## α-Al(111)/rhombohedral Fe2O3(0001) interface
r²SCAN+rVV10 results
remark: this method failed a lab check: work of separation
work per unit area to separate the interface into two free surfaces: 2.75 J/m²

## monoclinic Cu2GeSe3(010) covered by cubic Li2S(110)
r²SCAN+rVV10 with HSE06 band edges results
VBM of Li2S relative to Cu2GeSe3: -2.42 eV
CBM of Li2S relative to Cu2GeSe3: 1.42 eV

## Mg2Ir2B in Immm
GGA-PBEsol results
bulk modulus K: 150 GPa

## Fm-3m Pt(111) on P3221 SiO2(01-11)
r²SCAN+rVV10 with HSE06 band edges results
remark: this method failed a lab check: a barrier's change between two metals on one substrate
ΦBn: 4.39 eV
ΦBp: 3.47 eV
experiment: Pt on SiO2 (amorphous): Schottky barrier for electrons = 4.4 eV (film)

## Fm-3m ZrO2(110) on Fd-3m Ca2Nb2O7(110)
r²SCAN+rVV10 results
work per unit area to separate the interface into two free surfaces: 1.66 J/m²
d_min (film–substrate): 1.87 Å
interfacial dipole: -0.138 eV

## tetragonal Nb8CoSi3 in P4/mcc
r²SCAN results
bulk modulus K: 201 GPa

## Mg/Si(110)
r²SCAN results
interfacial energy γ: 0.586 J/m²

## cubic CaS(100)/orthorhombic FeP2(010) interface, coincidence cell 2
r²SCAN+rVV10 results
work per unit area to separate the interface into two free surfaces: 0.507 J/m²
d_min (film–substrate): 2.19 Å
interfacial dipole: -1.60 eV

## orthorhombic Nb2B3(010)/tetragonal Ba2SnO4(001) interface
r²SCAN+rVV10 results
remark: this method failed a lab check: work of separation
work per unit area to separate the interface into two free surfaces: 1.22 J/m²

## cubic V3Re4Co in Im-3m
r²SCAN results
maximum local magnetic moment: 1.81 μB
net magnetization: 0.25 T
absolute DOS spin polarization at EF: 29 %
energy by which FM order is favored over the best competing order: 25 meV per magnetic atom

## Fm-3m CoSi2(111) on Fddd Sc2Te3(001)
r²SCAN+rVV10 with HSE06 band edges results
remark: this method failed a lab check: a barrier's change between two metals on one substrate
ΦBn: 0.182 eV
ΦBp: 0.147 eV

## P-3m1 TiTe2(0001) on P-3m1 BaMg2Sb2(0001)
r²SCAN+rVV10 results
remark: this method failed a lab check: work of separation
work per unit area to separate the interface into two free surfaces: 0.446 J/m²

## zinc-blende ZnTe(110)/rhombohedral SrCN2(11-20) interface
r²SCAN+rVV10 results
work per unit area to separate the interface into two free surfaces: 0.681 J/m²
d_min (film–substrate): 2.02 Å
interfacial dipole: 2.06 eV

## P63/mmc MoSe2(0001) on Pmc21 ScAlN2(100) [wurtzite (11-20)]
r²SCAN+rVV10 results
work per unit area to separate the interface into two free surfaces: 0.555 J/m²
d_min (film–substrate): 2.93 Å
interfacial dipole: 0.835 eV

## hexagonal ZnS(10-10) covered by trigonal ZrS2(0001)
r²SCAN+rVV10 with HSE06 band edges results
VBM of ZrS2 relative to ZnS: -0.557 eV
CBM of ZrS2 relative to ZnS: -2.33 eV

## cubic LiCl(100)/chalcopyrite CaGeN2(100) interface
r²SCAN+rVV10 results
work per unit area to separate the interface into two free surfaces: 0.891 J/m²
d_min (film–substrate): 1.90 Å
interfacial dipole: -0.811 eV